HfTa2C2 (Immm, orthorhombic) by LDA → average DOS within approximately ±0.4 eV of the Fermi level 0.315 states/eV per atom
TiWRu3Co3 (P4mm, tetragonal), point defect Mo_Ti, on 1 of 4 sublattice sites by HSE06 → average DOS within approximately ±0.4 eV of the Fermi level 0.566 states/eV per atom
MnCo3Fe6Ni6 (I4mm, tetragonal) by MACE-MPA-0 (machine-learned potential) → bulk modulus B0 155 GPa
Nb6CuAsP (P-6, hexagonal) by PBEsol → average DOS within approximately ±0.4 eV of the Fermi level 0.777 states/eV per atom, highest Γ-point phonon frequency of the simulation cell 380.1 1/cm
purple plague (AuAl2) (Fm-3m), (311) surface, 12.7 Å film by PBEsol → work function φ 4.7 eV
CdZn4Se4Te (Cm, monoclinic), neutral point defect V_Se (site 1 of 4), vs. pure elements, 30 atoms/cell by r²SCAN → formation energy 3.4 eV
Ta2Fe3Sn (P63/mmc, hexagonal), point defect In_Sn, on 1 of 6 sublattice sites by PBEsol → average DOS within approximately ±0.4 eV of the Fermi level 0.983 states/eV per atom, spin polarization near the Fermi level 5.57 %, net spin magnetic moment per cell 27.53 μB, maximum local spin moment 1.591 μB
In6Ga2N5As3 (P3m1, trigonal), neutral point defect V_In (site 3 of 6), vs. pure elements, 48 atoms/cell by r2SCAN+D3(BJ) (remark: doubtful: it includes the strain energy of another functional's geometry) → formation energy 5.3 eV
In4Ga3P3Sb4 (P1), Mg substituting for In (site 2 of 4), 1 in 8 by r²SCAN → lattice constant a 4.215 Å, b 9.711 Å, c-axis length 10.63 Å, mean dopant-site bond length (CN = 4) 2.744 Å, volumetric strain based on volume per atom -0.678 %
KScSe2 (P-3m1), (10-10) surface, 13.6 Å film by N12-SX → ionization potential 5.3 eV
Zr5C4 (R-3m, rhombohedral), (10-11) facet, d_slab = 11.5 Å by PBEsol → work function φ 3.3 eV
AgIn (P21/m, monoclinic), (100) facet, d_slab = 13.0 Å by r²SCAN (remark: doubtful: it includes the strain energy of another functional's geometry) → E_surf 0.6 J/m2
Cs2AgPbBr6 (I4/m, tetragonal) by LDA → average DOS within approximately ±0.4 eV of the Fermi level 0.150 states/eV per atom
Ni3Sn (P63/mmc, hexagonal) by PBEsol → average DOS within approximately ±0.2 eV of the Fermi level 0.586 states/eV per atom
CaMgCu (P31m, trigonal), neutral point defect V_Mg, vs. pure elements, 27 atoms/cell by r²SCAN → formation energy 1.1 eV
scheelite-type calcium molybdate by PBEsol → me* 2.58 m0
WTi5C4Si2 (P3m1, trigonal), neutral point defect V_Ti (site 3 of 5), vs. pure elements, 48 atoms/cell by GAM (remark: doubtful: it includes the strain energy of another functional's geometry) → formation energy 6.0 eV
Cu4PtAg4 (I4/mmm) by PBEsol → average DOS within approximately ±0.4 eV of the Fermi level 0.285 states/eV per atom
Zr2Fe3Ni (P63/mmc), neutral Ni vacancy, 36-atom cell by PBEsol (remark: doubtful) → max. displacement of host atoms 0.009 Å
LiLuF4 (I41/a) by r²SCAN → average volume per atom 11 Å3/atom
YTi2Rh2 (I4/mmm, tetragonal), neutral point defect H_i, simulation box of 25 atoms by HSE12s → average DOS within approximately ±0.4 eV of the Fermi level 0.739 states/eV per atom
Zr6PdIn (I4/mmm, tetragonal), (100) facet, d_slab = 8.8 Å by PBEsol → work function φ 3.8 eV
D03 triiron silicide, point defect Hf_Fe (next to 4 Fe and 4 Si), on 1 of 24 sublattice sites by PET-OMat-S (machine-learned potential) → energy of substitution 1.4 eV
Au3Sn2Sb, film with its surfaces parallel to the (110) planes, film thickness ~13 Å, plane indexed on the ordered lattice by HSE06 (remark: doubtful) → average DOS within approximately ±0.2 eV of the Fermi level 0.361 states/eV per atom
Ir4RhAl5 (P4/mmm), (110) surface, 4.2 Å film by PBEsol → average DOS within approximately ±0.2 eV of the Fermi level 0.742 states/eV per atom
IrCo4Ag3 (P3m1, trigonal), (11-20) facet, d_slab = 5.3 Å by r²SCAN → net magnetization 1.1 μB/atom
GeSi5 (R32, rhombohedral), (0001) facet, hydrogen-terminated film, 12.7 Å thick by r²SCAN → E_surf with the bulk solid and H2 molecules as reference states 0.166 J/m2
SrPtZn (P4/nmm, tetragonal), (100) facet, d_slab = 4.3 Å by HSE06 → average DOS within approximately ±0.2 eV of the Fermi level 0.250 states/eV per atom
simple cubic polonium, (311) facet, d_slab = 5.0 Å by optPBE-vdW → average DOS within approximately ±0.2 eV of the Fermi level 0.719 states/eV per atom
Ba4CaAg (P4/mmm), (110) surface, 8.7 Å film by r²SCAN → work function φ 2.3 eV
RbCaVI2Cl4 (C2, monoclinic) by PET-OMat-S (machine-learned potential) → bulk modulus B0 11 GPa
Ge2BiSbS2Te3 (Cm, monoclinic) by rev-vdW-DF2 → heat of formation -0.2 eV per atom